First-principles data

WGeSi in Cmcm; LDA; lowest zone-centre optic mode frequency (negative when imaginary) 127.8 cm-1
(010)-oriented In₃AsSb₂ surface in Imm2, #44, 13.5 Å film; PBE+D4; IP 4.6 eV
Bi₂SbAsSeTe₅ in Pm, #6; PET-OMAD-S+D3(BJ) (machine-learned potential); shear modulus (VRH average) 18.88 GPa; Hill Young's modulus EH 49.91 GPa; frequency of the highest optical mode at Γ in the computed cell 167.6 cm-1; alloy formation enthalpy from the P2/m parent compounds Bi₂Sb₂SeTe₅ and Bi₂As₂SeTe₅ -1.747 meV per atom; Poisson's ratio from the Hill-averaged bulk and shear moduli 0.322
Ag2HgSiTe4 in I-42m, (100) surface, 6.3 Å film; rev-vdW-DF2; calculated smallest valence-to-conduction band gap at the same k-point 1.107 eV
(110)-oriented AgNiAl surface in I4mm, #107, 8.5 Å film; PBE; surface energy σ 1.2 J/m^2
(101̄0)-oriented wurtzite CdSe surface, 7.6 Å film; PBE+D3(BJ); IP 5.7 eV; vs experiment: CdSe (wurtzite, P63mc): ionisation energy = 6.5 eV
InGaNAs in P3m1, (11-20) surface, 5.6 Å film; PBEsol; EA 4.5 eV
WMoS₂Se₂ in P6̄m2, #187, Nb substituting for Mo, 1 in 4; PBE+D3(BJ); unit-cell parameter a 3.240 Å; lattice parameter c 12.28 Å; mean dopant-site bond length (CN = 6) 2.446 Å; ΔV/V (per-atom volumes) 0.497 %
Ge₂Si in C2/m, #12, neutral vacant Si site, under +0.5% of biaxial strain in the (001) plane ({311} on the underlying cubic axes), 36-atom cell; PBEsol; mean outward NN displacement Δr around the defect -0.259 Å; largest displacement of a host atom 0.319 Å
Ge₃Si₅ in R3m, #160, neutral vacant Ge site (site 2 of 3), 32-atom cell, Ge-rich; MACE-MPA-0 (machine-learned potential); E_form 2.4 eV
TaTiAl₈ in P2/m, #10; EAM (force field) (remark: doubtful: it relaxed to a cell whose proportions differ from the given one's by over 8%); cell volume per atom 17 Å^3/atom
(010)-oriented K₂PtS₂ surface in Immm, #71, 13.7 Å film; PET-OMat-S (machine-learned potential); surface energy σ 0.4 J/m^2
Al₂Cl₅F in I4/mmm, #139; vdW-DF-cx (remark: doubtful: it includes the strain energy of another functional's geometry); heat of formation -1.6 eV per atom
CdCl₂, ultrathin sheet; PBEsol; EA 4.0 eV
Mg in Fm3̄m, #225, neutral C interstitial defect, 27-atom cell, from the pure elements; PBEsol; E_form 0.9 eV
LaAgCu in P-6m2; PBE; unit-cell parameter a 4.577 Å; lattice parameter c 3.832 Å; density 7.413 g/cm3; mean distance to the closest neighbouring atom 2.850 Å; minimum atomic pair distance r_min 2.643 Å